Computed values

| compound | system | theory | result |
|---|---|---|---|
| reaction of ZrCl4 with Si2H6 to form Zr(SiH3)Cl3 and SiH3Cl in the gas phase | - | ωB97M-V//ωB97X-D3(BJ) | Eckart tunneling factor at the highest transition state (100 °C) 1; Eckart tunneling factor at the highest transition state (200 °C) 1; Eckart tunneling factor at the highest transition state (300 °C) 1; Eckart tunneling factor at the highest transition state (400 °C) 1 |
| gas-phase dissociative ionization e⁻ + CF2=CFCH=CH2 → CH2CCFCF2⁺ + H + 2 e⁻ | parent molecule: 1,1,2-trifluoro-1,3-butadiene | PBE0-D3(BJ)//ωB97X-D3(BJ) | thermochemical threshold energy at 0 K 11.83 eV |